DFT results

- CHC(C)CC/RuAl(110) with mixed Al/Ru termination: rev-vdW-DF2 shortest bond from adsorbate C to surface Ru 1.98 Å, shortest bond from adsorbate C to surface Al 2.10 Å, longest C-C bond length within the adsorbate 1.52 Å, C-H bond length within the adsorbate 1.10 Å
- Ru(cymene)(chd) adsorbed on Ru(0001) precovered with 5.7 CO per nm², 1.59 nm² cell, chd: 1,3-cyclohexadiene, cymene: p-cymene: rev-vdW-DF2 shortest bond from adsorbate C to surface Ru 2.27 Å, longest Ru-C bond length within the adsorbate 2.36 Å, longest C-C bond length within the adsorbate 1.54 Å, C-H bond length within the adsorbate 1.15 Å